DFT results

Within r2SCAN, Sc2SbBi (P63/mmc, No. 194) (at a pressure of 4 GPa) is found to have a volume of 25.1 Å³/atom. AlMo4MgC2 (P-6m2, No. 187) was studied in MACE-MPA-0 (machine-learned potential), where its volume equals 13.8 Å³/atom. Within HSE06, HgBa2O3 (R-3m, No. 166) is found to have a volume of 22.7 Å³/atom. Within mBEEF, ZnZrSc2 (P4/mmm, No. 123) is found to have a volume of 21.4 Å³/atom. Within PBEsol+D3(BJ), H6O2ICl (R3m) is found to have a volume of 13.1 Å³/atom. Ga2TiMg (P4/mmm, No. 123) was studied in PET-MAD-S 1.6 (machine-learned potential), where its volume equals 16.3 Å³/atom. Al4Sc3Ge2 (P-62m, No. 189) was studied in LAK, where its volume equals 18.2 Å³/atom. ZrOTe (P4/nmm) was studied in OFR2, where its volume equals 19.8 Å³/atom.